Rh4Pt (I4/m), (100) surface, 9.0 Å film by HSE06 => electron work function 4.9 eV
TiNb2Ru3 (P4/mmm, no. 123), Ta substituting for Ti (Ta_{Ti}), sublattice concentration 1/4 by OFR2 => D(E) averaged from about 0.4 eV below to about 0.4 eV above E_F 0.925 states/eV per atom
CoAu5 (P4/mmm) by SevenNet-l3i5 (machine-learned potential) => bulk modulus B_0 161 GPa
Zr2PtPdGa2 (11-20) surface (P-6m2, no. 187), t_film = 6.7 Å by r2SCAN => surface energy σ 1.9 J m⁻²
D024 TiPd3, Mo substituting for Ti (Mo_{Ti}) (site 2 of 2), sublattice concentration 1/12 by r2SCAN+rVV10 => D(E) averaged from about 0.4 eV below to about 0.4 eV above E_F 0.576 states/eV per atom
Cs3BAs2 (110) surface (C2/c, no. 15), t_film = 20.2 Å by PBEsol => electron affinity (EA) 1.3 eV
La2Rh2Zn, (001) surface slab, film thickness ~12 Å, plane indexed on the ordered lattice, Co replacing the outermost Rh atoms by PBEsol => average nearest-neighbor distance ⟨d_NN⟩ 2.494 angstrom, distance between the outermost atomic planes 10.18 angstrom, substituent–host nearest-neighbor distance in the film 2.211 angstrom
IrCo7Ni2 (C2/m) by PBEsol+SOC => D(E) averaged from about 0.2 eV below to about 0.2 eV above E_F 1.245 states/eV per atom, highest spin magnetic moment among all atomic sites 1.720 μB, maximum magnitude of the site-projected orbital moment 0.084 μB
KScSeTe (R3m, no. 160), neutral missing K atom (V_{K}), 28-atom supercell, referenced to the pure elements by BEEF-vdW (remark: doubtful: it includes the strain energy of another functional's geometry) => defect formation energy 2.1 eV
In2SiS3 (P-1), sheet, 3 layers by LDA (remark: doubtful: the k-points may have missed a band edge, or a crossing of bands) => computed band-gap energy 1.7 eV
magnesium metasilicate post-perovskite (Cmcm, no. 63), B substituting for Si (B_{Si}), sublattice concentration 1/12 by r2SCAN => substitution energy E_sub 5.2 eV
GaAlAsSb (Pmc2_1, no. 26) by BEEF-vdW => computed band-gap energy 0.2 eV